{"compound": "Mg2Cu3BiO6", "space_group": "R-3c", "method": "DFT-r2SCAN", "magnetic moment [μB/atom]": 0.00}
{"compound": "SrZnMnP2O8", "space_group": "P-1", "method": "r²SCAN+U", "largest atomic moment [μB]": 4.17, "magnetisation [T]": 0.00, "lead of parallel spins over the best other order [meV per magnetic atom]": -4}